{"formula": "monoclinic hafnium oxide", "case": "Ti-vacancy pair (TiHf–VO), at the O site with 3 Hf neighbors (average distance 2.08 Å), spin moment 2 μB in the 0 charge state and 1 μB in the -1 charge state, with the -1 charge state in a metastable structure", "xc": "r2SCAN meta-GGA", "remark": "the spin is unsure; this method missed its lab check", "transition level above valence band (0/-1) [eV]": 3.74, "transition level below conduction band (0/-1) [eV]": 0.85}
{"formula": "4H-SiC", "sg": "P63mc", "case": "Mg on Si's site next to Si on C's site, on the hexagonal site of Si and the quasi-cubic site of C, net spin 2 μB at charge +2 and 1 μB at charge +1, in a metastable form at charge +2", "xc": "r2SCAN meta-GGA", "remark": "it has rearranged away from the named sites; one charge is never the lowest (negative U); this method missed its lab check", "transition level above valence band (+2/+1) [eV]": 0.38, "transition level below conduction band (+2/+1) [eV]": 2.22}